First-principles data

PBEsol gives BAlAs2 [P-4m2] a computed smallest direct gap of 0.577 eV.